Calculated properties

DFT-r2SCAN gives FeCoRh4Ga2 (space group P4/mmm) a states at the Fermi level of 0.18 per eV per atom.